First-principles data

With ωB97X-D3(BJ), we obtain for gaseous Se(NH2)(NEt2)⁺ (doublet, cation of: amido(diethylamido)selenium) (remark: the ion is at best metastable) a length of the shortest bond between central Se and ligand N of 1.783 angstrom, a longest center-to-ligand Se–N distance of 1.791 angstrom and a bond angle ∠(N–Se–N) of 100 deg.

With rev-vdW-DF2, we obtain for Ni(CH2CHCH2)Cp adsorbed on Ni/Si-terminated NiSi(010) (axes b < a < c) (remark: this method missed its lab check on binding energies) an adsorption Gibbs free energy ΔG_ads(T, p) at T = 200 °C and p = 10 Pa, harmonic approximation of -1.21 eV, an adsorption Gibbs free energy ΔG_ads(T, p) at T = 300 °C and p = 10 Pa, harmonic approximation of -0.90 eV and an adsorption Gibbs free energy ΔG_ads(T, p) at T = 400 °C and p = 10 Pa, harmonic approximation of -0.59 eV.

With TASK on r2SCAN geometries, we obtain for rutile GeO2 (P42/mnm) containing 1.5×10²¹ cm⁻³ substitutional F on O sites (2.08% site fraction) (periodic array of neutral dopants, at the undoped r2SCAN lattice, no spin-orbit coupling) (remark: not checked against measurements) an E_F relative to the CB edge (undoped host, equal number of excess electrons, jellium countercharge) of 1.218 eV.

With ωB97M-V/C-PCM//B3LYP-D4, we obtain for H3PO4 attack on an AlCl2(H2O)-SbH2 cluster representing AlSb with Al–Sb bond rupture in aqueous medium (3 further explicit waters, etchant at 1 mol/L, a path on which the metal first binds the new group) (remark: this method missed its lab check; the metal has fewer neighbors than in many solids, so may react far more easily than its film; the metal may hold too few waters; ωB97M-V's barriers on metals are below measured ones) a Gibbs free energy barrier at 25 °C (largest rise from the reactants or any preceding minimum) of 32.1 kJ mol⁻¹ and a common logarithm of the transition-state theory (TST) rate per bond per second in 1 molar etchant at 25 °C of 7.2.